Computed values

Q: What does r2SCAN give for a C vacancy with added H near the interface of SiO2 on the polar faces of 4H-SiC (3.8 Å into the 4H-SiC from interface 1, the Si face, (0001), of 4H-SiC against SiO2) (remark: one site in one model; the passivant doesn't stay bonded at the defect; not checked against measurements)?
A: The hydrogen binding energy (> 0 if bound) relative to the interstitial 7.0 Å within 4H-SiC, EF at the CBM of 4H-SiC is 1.20 eV.

Task: estimate the r²SCAN ΔSCF result for an In atom (with a share of the trapped electrons; neighbours O at 2.11, 2.32, 2.35, 2.39 and 2.44 Å; nearest metal In at 2.86 Å; 2.84 Å from the defect) at interstitial H (charge -1; as a hydroxyl; nearest metals Ga at 2.5 Å, Ga at 2.5 Å, Ga at 2.5 Å, Ga at 2.6 Å and In at 2.8 Å) in amorphous In-Ga-O with In:Ga = 1:2 (remark: not checked against measurements; a learned potential made the glass; metals trap two of the electrons, and in HSE06 such forms are almost never as stable as charge +1; includes a lasting rearrangement of the glass; without the cell's charged background, about 0.2 eV higher per unit of positive charge).
Answer: ΔEB(In 3d) with respect to the pristine-film In average -0.23 eV

Task: estimate the ωB97X-D3(BJ) result for the transition state for the gas-phase protolysis reaction SiCl(CH3)3 + PH3 → CH3SiCl(CH3)PH2 + CH4 (singlet path).
Answer: interatomic distance R(Si-C) of the cleaving bond 2.15 Å, MBO(Si–C) for the breaking bond 0.60, interatomic distance R(H-P) of the cleaving bond 1.94 Å, MBO(H–P) for the breaking bond 0.31, bond-forming Si···P distance 2.58 Å and Mayer bond order of the incipient Si···P bond 0.59

Task: estimate the HSE06 result for a near-interfacial germanium vacancy in a SiO2/Si0.75Ge0.25 heterostructure ((110) orientation, Si0.75Ge0.25 strained to match Si) (2.8 Å into the Si0.75Ge0.25 from interface 1, at a site bonded to 4 Si) (remark: one site in one model; this method missed its lab check).
Answer: one third of the trace of the 29Si hyperfine tensor A, atom with the most spin, charge state -1 -338.6 MHz

Task: estimate the r²SCAN+rVV10 result for an individual N atom on an uncovered TaC(100) substrate.
Answer: minimum adatom–Ta distance at the TS of the lowest-barrier hop 2.00 Å, Δz from the clean surface's topmost atom, at the saddle point of the hop with the lowest activation energy 1.22 Å, Bader charge at the saddle point of the lowest-barrier hop -1.09 e and magnitude of the adatom's Hirshfeld magnetic moment (spin only) at the easiest hop's transition state 0.00 μB

Q: What does HISS + one-dimensional multiphonon theory with HSE06 coupling give for a hydrogen–fluorine defect pair (H_i–F_i) in GaN (net spin 1 μB at charge +1 and 0 μB at charge 0, in a metastable form at charge 0) (remark: the same atoms are lower as another defect; the carrier changes its orbital on the way; other routes probably dominate; such values missed their lab check badly, and real capture can be far faster)?
A: The direct NMP electron capture cross section, 300 K, charge state +1 is 7.2e-21 cm².

Q: What does transition-state theory on RPBE//r²SCAN+rVV10 give for the etch step (*Si)2(*SiF)SiF → the surface without it + SiF2(g) (SiF2 leaving, with its neighbour's F; doped with P; P in place of a subsurface Si, two bonds from the site) on fluorine-passivated Si(100)-2×1 surface with one fluorine atom on each dimer atom (1.18 nm² cell) (remark: r2SCAN+rVV10 missed its lab check on barriers; a state is metallic, and so sensitive to the k-mesh; for the first to leave a perfect terrace; for very heavy doping, and the dopant's effect is uncertain by about 0.1 eV; the saddle may be that of another motion)?
A: The barrier-crossing rate constant at 25 °C, expressed as log10(k/s⁻¹) is -39.3, the barrier-crossing rate constant at 250 °C, expressed as log10(k/s⁻¹) is -15.5 and the barrier-crossing rate constant at 600 °C, expressed as log10(k/s⁻¹) is -2.8.

Q: What does HSE06 (partly with r²SCAN force constants) + T-matrix and Boltzmann transport give for an iron interstitial (Fe_i) in ZnO (charge +3, 5 unpaired electrons, no free-carrier scattering, 1e20 defects/cm³, averaged over directions) (remark: the same calculation in r2SCAN missed its lab check on dopants that give free carriers; the defect's scattering is probably a little low; leaves out scattering by the defect's spin or reorientation)?
A: The reduction in lattice thermal conductivity at 300 K is 59 % and the increase in thermal resistivity at 300 K is 27 m K/kW.